Computed values

Ta3Ge4Si2 [C2] was studied in r²SCAN, where its density of states within about 0.2 eV of the Fermi level equals 0.365 states/eV per atom.
Within GGA-PBE, the (100) surface of CaGaN [P4/nmm] (8.8 Å film) is found to have a density of states within about 0.2 eV of the Fermi level of 0.202 states/eV per atom.
H4MgZnO4 [C2/m] was studied in PBE+D4, where its volume equals 8.0 Å³/atom.
Within HSE03, In2Al3Ga3As8 [C2] is found to have a theoretical band gap of 1.12 eV.
Within HSE, the (100) Mg$_{5}$S$_{3}$Te$_{2}$ surface [I$\bar{4}$m2] (thickness t = 6.4 Å) is found to have an ionization energy of 5.74 eV.
the (100) NiPtSi$_{2}$ surface [Pmn2$_{1}$] (thickness t = 5.3 Å) was studied in GGA-PBEsol, where its density of states within about 0.2 eV of the Fermi level equals 0.456 states/eV per atom.
Within HSE, a gallium-for-hafnium substitution ($\mathrm{Ga_{Hf}}$) in Mg$_{2}$GeHfO$_{6}$ [R3] (1 in every 4 substituted) is found to have a theoretical widest gap near the Fermi level of 5.309 eV, a theoretical gap between filled and empty levels of 0.211 eV, a net spin moment of the cell of 1 μB and a largest spin moment on one atom of 0.141 μB.
Within GGA-PBE, a sulfur-for-fluorine substitution ($\mathrm{S_{F}}$) in LiF$_{2}$H [R$\bar{3}$m] (1 in every 16 substituted) (remark: doubtful) is found to have a largest spin moment on one atom of 0.157 μB.
Within AM05, ScHfN$_{2}$ [P4/mmm] is found to have a theoretical band gap of 0.00 eV.
SnCdMgGeO$_{6}$ [R3] was studied in MACE-MPA-0 (machine-learned potential), where its elastic constant C44 equals 79.10 GPa, its highest zone-centre vibration of the computed cell equals 674.8 cm⁻¹, its energy of mixing from Mg2SnGeO6 and Cd2SnGeO6 in the R3 structure equals 11.11 meV/atom, its Poisson's ratio (Hill average) equals 0.289, its longitudinal speed of sound in a polycrystal equals 6.702 km/s and its transverse speed of sound in a polycrystal equals 3.653 km/s.
Within MACE-MPA-0 (machine-learned potential), TiNbHfGeO$_{8}$ [P222] is found to have a volume of 10.4 Å³/atom.
The neutral hydrogen interstitial ($\mathrm{H_{i}}$) in Nb$_{2}$SrBaO$_{6}$ [Cmmm] (30-atom supercell) was studied in revTPSS, where its density of states within about 0.4 eV of the Fermi level equals 0.225 states/eV per atom.
Within GGA-PBE, WGeSi [Fmm2] is found to have a volume of 14.6 Å³/atom.
the (100) CuTi$_{2}$ surface [I4/mmm] (thickness t = 4.3 Å) was studied in PET-OMat-S (machine-learned potential), where its surface energy equals 1.98 J/m2.
Within DFT-LDA, the (11$\bar{2}$0) SnPbSeTe surface [R3m] (thickness t = 4.4 Å) is found to have an electron affinity of 3.93 eV.
A neutral manganese-on-tellurium antisite ($\mathrm{Mn_{Te}}$) in MnZr$_{6}$Te$_{2}$ [P31m] (27-atom supercell) was studied in GGA-PBE, where its density of states within about 0.4 eV of the Fermi level equals 1.005 states/eV per atom, its spin polarisation near the Fermi level equals -7.73 %, its net spin moment of the cell equals 6.891 μB and its largest spin moment on one atom equals 3.248 μB.
The (11-20) surface of CrZnTe2 [R-3m] (3.9 Å film) was studied in GGA-PBEsol (remark: not the ground state), where its work function equals 4.50 eV.
A thin (110)-oriented layer of CaSrPBr (slab thickness of about 9 Å, indexed in the ordered cell, Ca atoms nearest the surface replaced with Cd) was studied in GGA-PBEsol, where its density of states within about 0.2 eV of the Fermi level equals 0.347 states/eV per atom.
Within GGA-PBEsol, a thin (100)-oriented layer of TiSe (thickness: approx. 10 Å) is found to have a work function of 4.73 eV.
Within GGA-PBE, the (010) Ni$_{2}$Ge surface [Pnma] (thickness t = 3.8 Å) is found to have a mean distance to the nearest neighbour of 2.420 Å, a distance between the film's outermost nuclei of 2.223 Å and a shortest distance between two atoms of 2.381 Å.
TaW3S6Te2 [P3m1] was studied in vdW-DF (remark: doubtful), where its density of states within about 0.4 eV of the Fermi level equals 0.260 states/eV per atom.
Within MACE-MPA-0 (machine-learned potential), a neutral tantalum-site vacancy ($\mathrm{V_{Ta}}$) in TaAlO$_{4}$ [P2/c] (24-atom supercell, elemental reference states) is found to have a defect formation energy of 16.35 eV.
Within GGA-PBE, Cd2MgSeTe2 [P3m1] is found to have a mean electron mass of 0.10 m_e.
A thin (0001)-oriented layer of Hg$_{3}$Li (roughly 7 Å in thickness, outermost Hg sites occupied by Au) was studied in DFT-LDA, where its work function equals 4.62 eV.